Computed values

- stibnite antimony trisulfide, (100)-oriented surface, top layer S, then Sb, from the bulk band edges: HSE06 valence band maximum below the vacuum level 5.77 eV
- fluorite calcium fluoride, (111)-oriented surface, top layer F, then Ca: r2SCAN E_surf 0.49 J/m^2; vs observed: surface energy 0.45 J/m² (single crystal, (111) face, low temperature, cleavage)
- CaY2Te2Se2 in No. 10, (001)-oriented surface, top layer a half layer of Ca, then Te, from the bulk band edges: HSE06 valence band maximum below the vacuum level 3.77 eV
- VCr2C2 in No. 63, (010)-oriented surface, top layer a half layer of C, then a half layer of C and 2 Cr: r2SCAN workfunction 5.16 eV